Within r2SCAN on r2SCAN+rVV10 geometries, an O atom (bonded to C and Si, and to Ti of the surface; O-C 1.41 Å, O-Si 1.83 Å, O-surface Ti 2.07 Å; one of 2 alike) of intact adsorbed Si(nPr)(OMe)3 on clean TiN(100) slab (at a coverage of 0.56/nm²) (remark: the hole is probably overscreened in this small cell) is found to have a net Bader charge of the core-ionized oxygen atom, core-hole charge included of -0.80 e and a ΔN_Bader of the adsorbate (core-hole state minus ground state, overestimates charge transfer) of 0.35. Within PBEsol ΔSCF on r2SCAN+rVV10 geometries, a Cl atom (in Cl3Si; bonded to Si; Cl-Si 2.02 Å) of the adsorbed product of the step Si2Cl6 → SiCl3* + SiCl3* (SiCl3 = trichlorosilyl) on (2×2)-O/Ru(0001) (0.25 ML, hcp hollow) (at a coverage of 0.99/nm²) (remark: its lab check passed, but had no case like this; the product may have lower forms) is found to have a BE(Cl 2p3/2) relative to the Fermi edge with single-line experimental calibration of 200.09 eV. Within RPBE//rev-vdW-DF2, SiClF* dissociation to SiCl* + F* on the CoSi2(110) surface exposing both Co and Si is found to have an activation energy from the adsorbed reactant of 0.69 eV. Within RPBE on r2SCAN geometries, Rh migration by the vacancy mechanism in TaSi2 (P6222) (on Ta's site, paired with a vacancy of Ta) (remark: the same calculation in r2SCAN missed its lab check; an upper bound; a lower path may be missing) is found to have an activation energy of diffusion at a fixed vacancy concentration of 4.98 eV. Within RPBE on rescaled r2SCAN geometries, a single F atom inserted into amorphous Ta50C25N25 (average over simulation cells, zero-point energy not included) (remark: not checked against measurements; an unconverged hop may be higher; for H in metallic glasses such barriers are mostly above the measured ones; a learned potential made the glass) is found to have a permeability activation energy E_Φ per atom referenced to F2(g) of -0.48 eV. a parallel bilayer of WSi2N4 in AbBcBbA BcCaCcB stacking (under a vertical pressure of 2 GPa, sites lettered from the bottom, anions in capitals) was studied in rev-vdW-DF2 (remark: not checked against measurements), where its spacing of the atomic planes bounding the van der Waals gap equals 2.832 Å, its dipole potential step (upper vacuum relative to lower vacuum) equals 204.7 mV, its interlayer shear mode of rigid layers equals 18.8 cm^-1, its ω_LBM (rigid layers) equals 35.8 cm^-1 and its electrostatic potential offset Δφ of the upper layer relative to the lower (averaged over atomic positions) equals 199.8 mV. Within DD-PBE0 on HSE06 geometries, a Cu substitutional on Zn paired with a Sn substitutional on Zn (Cu_Zn–Sn_Zn) in wurtzite zinc oxide (charge +2, spin 1/2, about C1 symmetry, nucleus: Zn with 4 O at 1.93 to 2.06 Å, 3.32 Å from the atom with the most spin) is found to have a ⁶⁷Zn electric quadrupole coupling e²qQ/h of 19.6 MHz and a Voronoi atomic spin population ρ of 0.002 electrons. a single Ag adatom on bare monoclinic ZrO2(-111) was studied in r2SCAN+rVV10 (remark: this method missed its lab check on metal adatoms), where its adatom adsorption energy, E_ads = E(slab+atom) − E(slab) − E(atom) equals -0.936 eV. Within BEEF-vdW on rev-vdW-DF2 geometries, an ordered monolayer of the alkene C8H7F9 (Ge-H* + R-CH=CH2 → Ge-CH2CH2R*, R = 1H,1H,2H,2H-perfluorohexyl) on (2×1) phase of H on Ge(100) with all dimers doubly occupied (one H per dimer atom) (3.13 molecules/nm², 2 per cell) (remark: not checked against measurements) is found to have a grafting energy per molecule from the vapour onto the ungrafted surface (favourable when negative) of -1.63 eV. Within r2SCAN+rVV10, a surface Ga atom (bonded to 3 As, and to O of the adsorbate; 0.6 Å below the adsorbate-free surface's top heavy atom) beside intact adsorbed H2O2 on clean In0.5Ga0.5As(110) slab (at a coverage of 0.69/nm²) (remark: the alloy is an ordered stand-in; at best metastable, as a reacted form is lower) is found to have a shortest Ga–As bond length of 2.45 Å, a distance from Ga to its farthest bonded As neighbor of 2.46 Å and a surface–adsorbate Ga–O bond length of 2.15 Å. A Pt substitutional on Hf (Pt_Hf) in ordered Hf0.5Zr0.5O2 (No. 7) (polar orthorhombic phase, Hf and Zr in alternate (001) planes, charge -3, spin 1/2, about C1 symmetry, nucleus: O with 1 Pt at 2.00 Å, 2 Zr at 2.04 to 2.44 Å and 1 Hf at 2.20 Å, 2.0 Å from the atom with the most spin, mean of 2 alike) was studied in r2SCAN on HSE06 geometries (remark: this charge is never the stable one; in a test radical the isotropic part was over 25% off the all-electron value), where its Fermi contact hyperfine coupling a_iso of ¹⁷O equals -6.29 MHz and its A_dip(¹⁷O) (A∥ = A_iso + 2A_dip) equals -2.64 MHz. one H2O molecule on free-standing graphene with a four-atom hole (one C and its three neighbours) (at the saddle point for passage through the sheet) was studied in RPBE-D3(0) on r2SCAN+rVV10 geometries (remark: the spin state depends on the k-mesh), where its total magnetic moment equals 0.91 Bohr magnetons. Within optB88-vdW//rev-vdW-DF2, the reaction RhH(CO)4* + O* → RhH(CO)3* + CO2* on Rh(111) precovered with 10.2 O per nm² (1.57 nm² cell) (remark: the same calculation in rev-vdW-DF2 missed its lab check on clean surfaces' barriers; the barrier may be too high, as the path starts above the reactants' lowest state; the clean surface's cell may differ in width; the clean surface's value is doubtful) is found to have a change in transition-state energy from the clean surface, with both energies relative to the gas of 3.24 eV. the aqueous conversion of [AgBr(H2O)2] (distorted T-shaped, singlet) to [AgBr(H2O)] (linear, singlet) (reaction balanced with liquid water) was studied in LC-ωPBE-D3(BJ)/SMD//B3LYP-D4 with no outer waters (remark: not checked against measurements), where its standard Gibbs free energy change at 25 °C equals -6.3 kJ/mol. Within RPBE on r2SCAN geometries, Be impurity in iridium monosilicide (No. 62) (chemical potentials bounded by the elemental phases or spontaneous vacancy formation, competing compounds not considered) (remark: the same calculation in r2SCAN missed its lab check) is found to have an equilibrium activation energy Q for diffusion via Si vacancies in the Ir-rich limit, measured from its lowest-energy site of 2.54 eV and a Q (V_Si mechanism, equilibrium, Si-rich, from the most stable site) of 5.38 eV. Within optB88-vdW//rev-vdW-DF2, CH3C* dissociation to CH2C* + H* on the RuAl(110) surface exposing both Al and Ru (remark: not checked against measurements) is found to have a reaction energy relative to isolated adsorbed species, without coadsorbate interactions of 0.17 eV. Within HSE06 on r2SCAN geometries, an O atom (bonded to 4 In; 3.10 Å from the defect) at interstitial H (charge +1; as a hydroxyl; nearest metals Zn at 2.4 Å, In at 2.5 Å, Zn at 2.5 Å, In at 2.9 Å and Zn at 3.1 Å) in amorphous indium zinc oxide with an atomic In:Zn ratio of 2:1 (remark: such values missed their lab check; a learned potential made the glass) is found to have a ¹⁷O NMR quadrupolar coupling parameter C_Q of -1.27 MHz. An O atom (bonded to 3 Al at 1.76 to 1.86 Å; 3.3 Å from the defect's centre; 1.7 Å into the amorphous Al2O3 from the interface) at a Ga dangling bond (backed by three As) with added F (charge 0; 0.6 Å into the In0.5Ga0.5As from the interface) in a stack of Al2O3/In0.5Ga0.5As(110) stack was studied in HSE06 (remark: one small model of the interface; the alloy is an ordered stand-in), where its ground-state O partial charge from intrinsic atomic orbitals equals -0.89 e. Within rev-vdW-DF2, CH on Ir(111) with 3.9 preadsorbed N atoms per nm² (surface cell area 1.03 nm²) (remark: this method missed its lab check on clean surfaces) is found to have a formation energy relative to CH4(g) and H2(g) of 0.85 eV and a change in adsorbate binding energy from the clean surface (positive = weakened, negative = strengthened) of 0.44 eV. The O interstitial at a ⟨100⟩ edge dislocation in tantalum (No. 229) (⟨100⟩(011) slip system, dislocation line along ⟨011⟩, one defect every 9.3 Å along the dislocation) was studied in RPBE on PBEsol geometries (remark: the same calculation in r2SCAN missed its lab check), where its binding energy to the dislocation (positive = attractive) equals 0.84 eV. Within r2SCAN+rVV10, HfO2 + 6.25 at.% Ba (cation basis), orthorhombic Pbca, antipolar, with 3.12% of O sites empty to balance the dopant charge (coherent with the (111) plane of the polar phase at 0% biaxial strain, in its own most stable orientation, one SQS supercell (Hf30Ba2O62)) (remark: not checked against measurements) is found to have a ΔE relative to the polar Pca2_1 film of -26.9 meV per formula unit. An Al substitutional on Si (Al_Si) in zircon-type ZrSiO4 (spin magnetic moments of 1 and 0 μB in charge states 0 and -1, respectively) was studied in r2SCAN (remark: the same atoms are lower as another defect), where its mass-weighted atomic displacement between the relaxed 0 and -1 charge states equals 0.70 amu^½ Å and its maximum atomic displacement between charge states 0 and -1 equals 0.03 Å. substitutional Pt on the Zr site in amorphous Ru50Zr50 (average over sites) was studied in PBEsol on r2SCAN geometries (remark: not checked against measurements; a learned potential made the glass; only 1 site gave a value; sites were chosen for an easy hop of the host's atom), where its binding energy with an adjacent zirconium vacancy, positive when binding is favorable equals 0.05 eV. Within r2SCAN on r2SCAN+rVV10 geometries, a surface O atom (bonded to 2 Hf, and to Hf of the adsorbate; 0.1 Å above the adsorbate-free surface's top heavy atom) beside intact adsorbed HfCl4 on bare (001) surface of monoclinic HfO2 (at a coverage of 0.95/nm²) (remark: the surface is metastable, as it has a lower form; partly dissociated, with a bond stretched by over 18%; a bond of the surface opens) is found to have a ground-state partial charge on O from Bader analysis of -1.29 e and a net Bader charge of the core-ionized oxygen atom, core-hole charge included of -0.79 e. A Hf substitutional on La paired with a Sr substitutional on La (Hf_La–Sr_La) in hexagonal lanthana (lowest-energy configuration for each charge state) was studied in DD-r2SCAN (remark: not checked against measurements), where its relaxation volume for q = -1, E_F at the VBM equals 1.5 Å^3 and its relaxation volume in charge state -1 with the Fermi level at the conduction band minimum equals 1.0 Å^3. Within r2SCAN+rVV10//rev-vdW-DF2, Ni(CH2CHCH2)2 adsorbed on the mixed nickel/silicon-terminated (111) face of NiSi already covered with 2.6 N(CH3)2 species per square nanometer (surface cell area 1.16 nm²) (remark: the same calculation in rev-vdW-DF2 missed its lab check on clean surfaces; the layer rearranges into a higher form than its reference, and a lower one may exist) is found to have a binding energy to the surface (negative if bound) of -1.86 eV. A H substitutional on N (H_N) in wurtzite aluminum nitride (-1 charge state, spin 1/2, H relaxed to an interstitial-like position next to its vacated site) was studied in PBEsol (partly with r2SCAN force constants) + T-matrix (remark: not checked against measurements; the defect's scattering is probably a little low; a charged defect's resonance can depend on the cell's size; leaves out scattering by the defect's spin or reorientation; the change in the bonds probably reaches beyond the atoms calculated; from a small supercell, whose images affect the defect strongly), where its frequency of the lowest phonon-scattering resonance, sharp or broad, determined from scattering phase shifts equals 3.5 THz. nickel (No. 225) (under uniaxial tension along [100], all other stress components relaxed) was studied in PBEsol (remark: past the first instability in PBEsol), where its lateral strain ε_lat normal to the plane containing the load axis and [010] at 15% longitudinal tensile strain equals -3.8 %, its lateral strain ε_lat normal to the plane containing the load axis and [010] at 17.5% longitudinal tensile strain equals -4.3 %, its lateral strain ε_lat normal to the plane containing the load axis and [010] at 20% longitudinal tensile strain equals -4.8 %, its lateral strain ε_lat normal to the plane containing the load axis and [010] at 22.5% longitudinal tensile strain equals -5.1 %, its lateral strain ε_lat normal to the plane containing the load axis and [010] at 25% longitudinal tensile strain equals -5.4 % and its lateral strain ε_lat normal to the plane containing the load axis and [010] at 27.5% longitudinal tensile strain equals -5.7 %. NH3-promoted Si–N hydrolysis of the silicon nitride model cluster Si(NH2)2F-N(SiH3)2 in water (3 added explicit waters, c(etchant) = 1 mol/L, along the associative path) was studied in ωB97M-V/SMD//B3LYP-D4 (remark: this method missed its lab check; in ωB97M-V/SMD it lies below a neighboring minimum, so is no barrier from that side), where its TS2 free energy referenced to the free reactants (H-transfer step, T = 25 °C) equals 35.8 kJ/mol, its ΔG‡ for H transfer via TS3 measured from the separated reactants at 25 °C equals 22.6 kJ/mol, its free energy of the H-transfer transition state TS4 relative to the isolated reactants at 25 °C equals 33.2 kJ/mol and its relative Gibbs energy of transition state 6 (separated reactants = 0), H transfer, 25 °C equals 26.4 kJ/mol. Within PBEsol ΔSCF on HSE06 geometries, an O atom (bonded to 3 Al at 1.79 to 1.82 Å; 5.3 Å into the amorphous Al2O3 from the interface) in a stack of bilayer of a-Al2O3 on top of a-In3GaZn2O8 (remark: atoms' shifts narrowly missed their lab check; one small model of the interface) is found to have an O 1s core-electron binding energy shift (ΔCEBE), with the a-Al2O3 interior average set to zero of 0.04 eV, an initial-state O 1s core-level shift with respect to the average line position inside the a-Al2O3 of 0.01 eV and a final-state screening component of the O 1s XPS shift from the mean line in the bulk-like region of the amorphous Al2O3 of 0.03 eV. A Ga atom (neighbours O at 1.81, 1.88, 1.92, 2.04 and 2.08 Å; nearest metal Ga at 2.88 Å; 4.88 Å from the defect) at an O vacancy (charge +1; the missing O was bonded to 2 Ga and 1 Zn; nearest metals Ga at 1.6 Å, Ga at 2.0 Å, Zn at 2.4 Å, Zn at 3.1 Å and Zn at 3.2 Å) in amorphous Ga-Zn oxide (Ga:Zn = 1:1) was studied in LAK on r2SCAN geometries (remark: not checked against measurements; a learned potential made the glass; the isotropic part lacks core polarization; this form is never the stable one in HSE06), where its isotropic component of the ⁶⁹Ga hyperfine coupling tensor equals 35.0 MHz, its principal hyperfine parameter A_ii(⁶⁹Ga), smallest by absolute value equals 31.8 MHz, its ⁶⁹Ga hyperfine principal value (intermediate in magnitude) equals 32.3 MHz and its largest-magnitude principal component of the gallium-69 hyperfine interaction equals 41.0 MHz. Within r2SCAN, an In atom (neighbours O at 2.05, 2.09, 2.13, 2.16 and 2.18 Å; nearest metal Zn at 2.94 Å; 4.96 Å from the defect) at an O vacancy with one H 3.4 Å away (charge 0; as H on metal; the missing O was bonded to 2 Ga and 1 Zn; the metals nearest to the vacant site are Ga at 1.3 Å, Ga at 2.0 Å, Zn at 2.6 Å, Zn at 3.1 Å and Zn at 3.4 Å) in amorphous In-Ga-Zn oxide (In:Ga:Zn = 1:1:2) (remark: not checked against measurements; a learned potential made the glass; this method's Ga and In couplings were 30 to 70% too small in two measured radicals; the isotropic part lacks core polarization; this form is never the stable one in HSE06) is found to have an A_iso(¹¹⁵In) of 92.3 MHz, a ¹¹⁵In hyperfine interaction along the principal axis of weakest coupling of 89.4 MHz, an intermediate-magnitude principal value of the ¹¹⁵In hyperfine tensor of 90.6 MHz and a principal value of A(¹¹⁵In) with the largest magnitude of 96.9 MHz.